First-principles data

[PBEsol] ZnInGaO4 (space group R3m, no. 160), interstitial Mg atom, ordered structure, +2 charge state: dNN(Mg–O) = 2.04 Å, radial force constant of the shortest Mg–O pair = 3.3 eV/Å², d(Mg–O) for the 2nd–3rd nearest O atoms = 2.05 Å, Mg–O stretching force constant for the 2nd to 3rd nearest O atoms = 3.0 eV/Å², 4th to 6th shortest Mg–O interatomic distance = 2.27 Å, radial spring constant between magnesium and the 4th to 6th closest oxygen atoms = -0.5 eV/Å²